Computed values

crystal  case  theory  remark  result
amorphous SiOCN with 11% H (modelled as Si40O40N18C10H14)  one Ar atom  r2SCAN on r2SCAN+rVV10 geometries  not checked against measurements; the glass is a bond-switching model  ΔE_sol (free gas → lowest-energy site, negative if exothermic, median over 5 cells) -0.09 eV
V_O + Se near the interface of a-SiO₂ on a-InGaZnO₄ (model 2)  1.2 Å into the a-InGaZnO₄ from interface 1  HISS  one site in one model; its depth differs with its charge; the same calculation in HSE06 missed its lab check  thermodynamic charge-state transition energy (+2/0) measured from the valence band top of amorphous InGaZnO₄ 2.15 eV
a-In-Ga-O (cation ratio In:Ga = 1:2)  In atom (bonded to 6 O; 2.52 Å from the defect) at interstitial H (charge +1; as a hydroxyl; nearest metals Ga at 2.3 Å, In at 2.5 Å, In at 2.5 Å, Ga at 2.7 Å and Ga at 2.9 Å)  LAK on r2SCAN geometries  such values missed their lab check, which had only other elements; a learned potential made the glass  ¹¹⁵In C_Q 235 MHz
SiMe3(NMe2) adsorbed on amorphous Si2N2O with 1.7 NH2, 3.4 OH and 3.4 NH per nm²  molecular adsorbate, areal density 0.85 nm⁻²  r2SCAN+rVV10  one small patch, and a learned potential made the glass; the surface is metastable, as it has a lower form  total Bader charge summed over the adsorbate atoms, net of nuclear charge 0.05 e; adsorption-induced vacuum level shift -0.51 eV
the gas-phase dissociative ionization e⁻ + InCl(NEt2) → In(NEt2)⁺ + Cl + 2 e⁻  -  r2SCAN-D4//ωB97X-D3(BJ)  not checked against measurements  thermochemical threshold Eth(0 K) 9.30 eV
surface of amorphous HfO₂, initially clean, on which O atoms at an areal density of 5.0 nm⁻² have each been replaced with 2 Cl  lateral cell area of 1.20 nm²  r2SCAN+rVV10  a rebuilt layer, which a real surface needn't reach; one patch of a glass that a learned potential made  mean net atomic charge (Bader) of added Cl with 2 Hf neighbours -0.68 e; average Cl-Hf distance for added Cl with 2 bonded Hf neighbors 2.609 Å
the aqueous cleavage of the Si-H bond of Si(GeH3)3-H (a cluster model of SiGe) by F⁻  3 further explicit waters, etchant at 1 mol/L, associative path  PBE0-D3(BJ)/SMD//B3LYP-D4  this method missed its lab check  Gibbs free energy of association of the separated reactants into the reactant complex at 25 °C 30.0 kJ/mol; ΔG_TS1 relative to the sum of the isolated reactants (Si–F bond making, T = 25 °C) 76.3 kJ/mol; free energy ΔG of the reaction intermediate referenced to infinitely separated reactants (adduct, 25 °C) 59.8 kJ/mol; G(TS2) − G(separated reactants) for the Si–H bond-breaking and H-transfer step at 25 °C 121.2 kJ/mol; Gibbs energy ΔG of the post-reactive complex relative to the reactants at infinite separation (25 °C) 11.5 kJ/mol
cleavage of the Si–N bond of the silicon nitride cluster model Si(NH₂)(OH)₂-N(SiH₃)₂ by H₃PO₄ in aqueous solution  associative attack at 1 molar etchant, with 3 more water molecules included explicitly  ωB97M-V/C-PCM//B3LYP-D4  this method missed its lab check  Gibbs free energy of association of the separated reactants into the reactant complex at 25 °C -7.9 kJ/mol; ΔG_TS1 relative to the sum of the isolated reactants (Si–O bond making, T = 25 °C) 8.8 kJ/mol; Gibbs free energy at 25 °C of adduct intermediate Int1 referenced to the infinitely separated reactants -19.6 kJ/mol; Gibbs free energy change from the isolated reactants to the second transition state (hydrogen transfer) at 25 °C 26.5 kJ/mol; ΔG of the second intermediate vs. separated reactants (adduct, 25 °C) -7.3 kJ/mol; G(TS3, Si-N breaking) − ΣG(isolated reactants) at 25 °C 6.2 kJ/mol